Calculated properties

DFT-r2SCAN gives Mg3Pd4Y2 (P-3m1) a permittivity at 633 nm (ε1) of -5.5 and a permittivity at 633 nm (ε2) of 7.3.

DFT-r2SCAN predicts that Ag2Al2SeS3 (C2) has a mean Bader basin volume (Ag) of 22.0 Å³, a mean Bader basin volume (Al) of 5.5 Å³, a mean Bader basin volume (Se) of 33.4 Å³ and a mean Bader basin volume (S) of 29.3 Å³.

DFT-r2SCAN predicts that rubidium monofluorophosphate (Pnma) has a hole mass (along b) of 3.5 m_e, a hole mass (along c) of 4.5 m_e and a hole mass (along a) of 43 m_e.

DFT-r2SCAN predicts that Ce3Ni2Sn7 (Cmmm) has a hydrostatic bulk modulus of 72.5 GPa.